Simulation summary

Q: What does r2SCAN molecular dynamics give for the recoil ejection of SiF from the surface of H-passivated Si(110) (one H per top-layer Si) after substitution of F for H at 4.8 nm⁻² (single trajectory, recoil energy 9.502 eV, whole SiF group kicked along the outward surface normal, 3 Si–Si bonds to the surface, group's Si atom 1.29 Å below the topmost atom, 1.25 nm² cell, 0 K)?
A: The rise of the SiF (at 101.49 fs) is 3.51 Å.

Q: What does r2SCAN molecular dynamics give for the recoil ejection of SiF from the surface of β-Si3N4(0001) carrying 6.0 nm⁻² F and 6.0 nm⁻² NH (kick 50° from the outward normal at a random open azimuth to the group SiF as a whole, which has 3 Si-N bonds to the surface and whose Si lies 1.28 Å below the highest atom, 1.50 nm² cell at 0 K, one trajectory after a recoil of 27.73 eV)?
A: The rise of the SiF (at 7.63 fs) is 0.50 Å, the rise of the SiF (at 16.32 fs) is 1.01 Å, the rise of the SiF (at 26.3 fs) is 1.51 Å, the rise of the SiF (at 38.73 fs) is 2.02 Å, the rise of the SiF (at 53.32 fs) is 2.52 Å and the rise of the SiF (at 70.2 fs) is 3.01 Å.